Task: estimate the rev-vdW-DF2 result for Rh(hfac)(CO)2 adsorbed on Rh(111) precovered with 5.7 CO per nm² (1.57 nm² cell, hfac: hexafluoroacetylacetonate).
Answer: length of the longest C-F bond within the adsorbed species 1.36 Å